Simulation summary

Crystal & Space group & System & Theory & Remark & Result \\
\hline
YGaH6 & R-3m & - & vdW-DF2 & - & calculated VBM–CBM gap 0.00 eV \\
InGa2B2As5 & R3m & at 6 GPa & HISS+SOC & - & average volume per atom 18.6 Å^3/atom \\
Mg$_2$PbGeBi$_4$ & #82 & - & SCAN+rVV10 & - & DOS near E$_F$ (about ±0.2 eV) 0.080 states/eV per atom \\
half-Heusler HfRhBi & - & - & SevenNet-l3i5+D3(BJ) (machine-learned potential) & - & VRH shear modulus G 35.13 GPa; E$_{Hill}$ 97.51 GPa; second-order elastic constant C$_{11}$ 190.6 GPa; second-order elastic constant C$_{12}$ 122.1 GPa; second-order elastic constant C$_{44}$ 35.74 GPa; polycrystalline Poisson's ratio ν (Hill average) 0.388 \\
half-Heusler TiPdGe & - & +1.5% biaxial (110) strain at constant perpendicular cell length & DFT (PBEsol) & - & lowest zone-center optical phonon frequency (negative if imaginary) 194.9 cm^-1 \\
β-HfMo2O8 & C2/c & +3% uniaxial strain along [100], other dimensions held & DFT (PBEsol) & - & strain energy E$_s$ 6.793 meV atom⁻¹; uniaxial normal stress (compression negative) 5.518 GPa \\
HfZrTiTeO$_5$ & #1 & - & rVV10 & - & lowest zone-center optical phonon frequency (negative if imaginary) 72.04 cm^-1 \\
ScZn$_2$SbS$_5$O & #1 & - & DFT (PBEsol) & - & calculated VBM–CBM gap 0.37 eV \\
FeAl & #74 & under biaxial strain of +1% in the (001) plane & hybrid DFT (HSE06) & doubtful: it relaxed to a cell whose proportions differ from the given one's by over 8% & lowest zone-center optical phonon frequency (negative if imaginary) 158.2 cm^-1 \\
KYS$_2$ & #164 & - & hybrid DFT (HSE06) & - & ρ$_{calc}$ 3.040 g/cm³; mean nearest-neighbor separation 2.880 Å; cell length a 4.002 Å; c 7.568 Å; mean distance d$_{avg}$ of the 6 nearest atoms from the Y site 2.759 Å \\
MgTiRuIr & #216 & - & PET-MAD-S 1.6 (machine-learned potential) & - & formation energy -0.69 eV atom⁻¹ \\
SrCaPCl & #156 & - & DFT (r2SCAN) & - & average volume per atom 31.3 Å^3/atom \\
SrCaTi$_2$N$_4$ & #99 & - & DFT (PBEsol) & doubtful & CBM effective mass 0.22 m₀ \\
Hf$_2$CuGa & #225 & - & DFT (PBEsol) & - & lowest zone-center optical phonon frequency (negative if imaginary) 107.4 cm^-1; total EPC strength λ 0.201; electron mean free path at room temperature 7.906 nm \\
Ru$_2$RhPt & #10 & - & hybrid DFT (HSE06) & - & calculated VBM–CBM gap 0.00 eV \\
Sc$_2$ZnGeN$_4$ & #82 & under biaxial strain of +1.6% in the (110) plane & DFT (PBEsol) & - & total (electronic + ionic) dielectric constant 12.6 \\
HfTi$_4$VN$_6$ & #156 & - & N12 & - & calculated VBM–CBM gap 0.00 eV \\
beta-Cu$_2$HgI$_4$ & #121 & - & MS2 & doubtful: it includes the strain energy of another functional's geometry & formation energy -0.26 eV atom⁻¹ \\
Mo$_3$Pt & #10 & - & PET-OMat-S (machine-learned potential) & - & formation energy -0.02 eV atom⁻¹ \\
CdPtSn2O6 & Cmmm & -1.5% uniaxial strain along [001] & DFT (PBEsol) & - & lowest zone-center optical phonon frequency (negative if imaginary) 59.05 cm^-1 \\
Ge$_2$As$_2$O & #36 & - & DFT (PBEsol) & without LO-TO splitting & top zone-centre optical mode 627 cm^-1 \\
NbNi$_2$Cu & #139 & - & DFT (PBEsol) & - & mean ρ$_0$ × λ over crystal directions 15.99 10⁻¹⁶ Ω m²; ρλ perpendicular to the c-axis 15.48 10⁻¹⁶ Ω m²; ρλ product along [001] 17.11 10⁻¹⁶ Ω m²; polycrystalline Poisson's ratio ν (Hill average) 0.352; longitudinal sound speed in the polycrystalline material 5.787 km s⁻¹; S-wave velocity of the polycrystalline material 2.765 km s⁻¹ \\
TiHfCr$_4$ & #216 & - & DFT (r2SCAN) & - & ρ$_{calc}$ 8.621 g/cm³; mean nearest-neighbor separation 2.593 Å; cell length a 6.943 Å; mean distance d$_{avg}$ of the 16 nearest atoms from the Hf site 2.911 Å \\
Li2CdSiSe3Te & Cm & - & SevenNet-l3i5 (machine-learned potential) & - & formation energy -0.76 eV atom⁻¹ \\